## amorphous Al₂O₃ with 7.2×10¹⁴ OH/cm², reaction AlMe3 → AlMe2* + Me* (AlMe3 = trimethylaluminium) at a full inhibitor layer of (dimethylamino)trimethylsilane (bound by SiMe3(NMe2) + H* → SiC3H9* + C2H7N; 2.7 per nm²), surface cell area 1.11 nm²
rev-vdW-DF2//r2SCAN+rVV10 results
remark: not checked against measurements; one patch of a glass that a learned potential made; the slab has a lower form
ΔEr for forming the adsorbed products from the non-interacting reactants: 0.29 eV

## CF₂/Si(111):CH₃, with each top-layer Si bonded to a single CH₃, coverage 0.87 per nm², reacted: C2H3F2 (with CH3 from the surface, on Si)
ωB97M-V//r2SCAN+rVV10 results
remark: not checked against measurements; other products may be lower
energy of reactive adsorption from the gas phase, negative for exothermic adsorption: -2.03 eV

## amorphous HfO2 with 6.7 OH per nm², Mg atom (bonded to 6 C, and to 2 O of the surface) of intact adsorbed MgCp2, coverage 0.84 per nm²
PBEsol ΔSCF on r2SCAN+rVV10 geometries results
remark: not checked against measurements; one small patch, and a learned potential made the glass; partly dissociated, with a bond stretched by over 18%
core-level Mg 2p3/2 binding-energy shift (relative to Mg bonded to 10 C in gaseous MgCp2): -2.07 eV

## amorphous SiO₂ with 4.1 Si-CH₃ groups/nm², C atom (in CH3; bonded to 3 H, and to Si of the surface) of reacted GaMe3 (split into C2H6Ga (on O) and CH3 (on Si)), adsorbate coverage of 0.69 per nm²
PBEsol ΔSCF on r2SCAN+rVV10 geometries results
remark: not checked against measurements; one small patch, and a learned potential made the glass; other products may be lower
EB(C 1s) − EB(C 1s, C bonded to 3 H and Ga in gas-phase GaMe3): -0.41 eV